First-principles data

formula & symmetry & functional & remark & result \\
\hline
TiVMnN & I4mm & DFT-r2SCAN & - & optical dielectric constant (real part, 633 nm) 8.7; ε2 at 633 nm 19 \\
Cs4Pu3Si4O17 & P1 & r²SCAN+U & - & energy above hull (E_hull) 16 meV/atom; density 5.55 g/cm^3 \\
CuB2C8N8 (copper(II) tetracyanidoborate) & C2/m & r²SCAN+rVV10 shifted to the HSE06 gap & - & threshold energy for direct absorption of 1 per micrometer 6.76 eV; calculated offset of the absorption onset above the band gap 1.97 eV; threshold energy for direct absorption of 10 per micrometer 8.91 eV; absorption coefficient at 589 nm from direct transitions 0.00 per μm; ideal PCE at 0.5 μm absorber thickness (direct transitions only) 0.0 % \\
Ba2Gd(CO3)2F3 & Pbcn & r²SCAN shifted to the HSE06 gap & - & refractive index na at 589 nm 1.64; real part of the refractive index for E ∥ b at 589 nm 1.60; refractive index nc at 589 nm 1.65 \\
La6RhIrPt2 & R3 & DFT-r2SCAN & - & main component Vzz of the EFG tensor at Rh -1.28 ×10²¹ V/m²; asymmetry parameter η of the Rh EFG tensor 0.00 \\
La4NiO8 & Cmmm & r²SCAN+U & - & La 5d orbital occupancy per atom 1.1; lanthanum 5d band centre (filled states only, valence band top at zero) -2.43 eV; La 4f orbital occupancy per atom 0.2; lanthanum 4f band centre (filled states only, valence band top at zero) -1.63 eV; Ni 3d orbital occupancy per atom 8.0; nickel 3d band centre (filled states only, valence band top at zero) -3.98 eV \\
Zr2Se3 & P2_1/m & DFT-r2SCAN & - & shear modulus of elasticity 33.2 GPa; Young's modulus 83.1 GPa; ν 0.25; density 5.79 g/cm^3; bulk modulus under hydrostatic loading 54.0 GPa; universal anisotropy index A^U 0.90 \\
C8H8Cl2N4Zn & Ccce & r²SCAN+rVV10 & - & electron m* (∥ b) 1.9 m_0; electron effective mass along a 5.5 m_0; me* along c 5.6 m_0 \\
ordered Ba0.5Ca0.5Pt4B & P6/mmm & DFT-r2SCAN & - & optical dielectric constant (real part, 633 nm) -1.9; ε2 at 633 nm 22 \\
Fe2Pd9Au & P4/mmm & r²SCAN + SOC & - & MCA constant -0.38 MJ/m³; E_MCA -0.21 meV per magnetic atom; μ₀M_spin 0.64 T \\
Nb3SeI6Br & P3m1 & r²SCAN+rVV10 & - & effective hole mass parallel to the ab plane 5.1 m_0; effective mass of holes in the c direction 4.3 m_0 \\
C10H8CdN6S2 & Cmce & r²SCAN+rVV10 & - & atomic volume 11.9 Å³/atom \\
ordered MgTe0.8S0.2 & P3m1 & r²SCAN + SOC & - & r²SCAN energy gap with spin-orbit interaction 1.95 eV \\
La6In2Ga & P-62m & DFT-r2SCAN & metallic, and in good metals electrons carry most of the heat & ratio of bulk to shear moduli (K/G) 2.88; longitudinal acoustic velocity 3.08 km s⁻¹; transverse speed of sound 1.50 km s⁻¹; Debye sound velocity vD 1.69 km s⁻¹; θD 156 K; minimum lattice thermal conductivity 0.33 W/mK \\
Ca2Ni3CuSb4 & P-4m2 & DFT-r2SCAN & - & atomic volume 20.1 Å³/atom \\
Mn2Ge & I4/mmm & DFT-r2SCAN & - & unscreened plasma frequency 2.94 eV; RMS Fermi velocity 3.11 ×10⁵ m/s; λ × ρ0 18.8 ×10⁻¹⁶ Ω m²; lowest free-carrier plasma energy 2.01 eV; ħω_p (max) 3.31 eV; ρ × λ (best axis) 15.3 ×10⁻¹⁶ Ω m² \\
LaMgIn4O8 & R3m & DFT-r2SCAN & - & absorption cross section per particle volume (C_abs/V) for a small sphere immersed in water, 400 to 700 nm 5.0 μm²/μm³; absorption cross section per particle volume (C_abs/V) for a small sphere immersed in water, 700 to 1350 nm 12 μm²/μm³ \\
WC-type zirconium monotelluride & - & DFT-r2SCAN & - & interband imaginary permittivity ε″ at 3 eV 13; interband imaginary permittivity ε″ at 5 eV 12 \\
LaCo8P5 & Pmmn & DFT-r2SCAN & - & elastic constant C11 296 GPa; elastic constant C12 121 GPa; elastic constant C13 108 GPa; elastic constant C22 281 GPa; elastic constant C23 136 GPa; elastic constant C33 354 GPa \\
Hg2CdO2(SO4) & P-1 & DFT-r2SCAN & - & average QTAIM charge of Hg 1.05 e; average QTAIM charge of Cd 1.43 e; average QTAIM charge of S 4.06 e; average QTAIM charge of O -1.27 e \\
LiBaCeS3 & Cmcm & r²SCAN+rVV10 & - & first-neighbor distance r(Li–S) 2.39 Å; first-neighbor distance r(Ce–S) 2.83 Å; first-neighbor distance r(Ba–S) 3.17 Å \\
TlCr(SO4)2 & C2/m & r²SCAN+U & - & antiferromagnetic ordering temperature 2.3 K; mean-field ordering temperature 14 K; Weiss temperature θW -10 K \\
Zr3C2N & I4/mmm & DFT-r2SCAN & - & bulk modulus K 243 GPa \\
Cs2RbBi & P6_3/mmc & DFT-HSE06 & - & calculated band gap 0.36 eV \\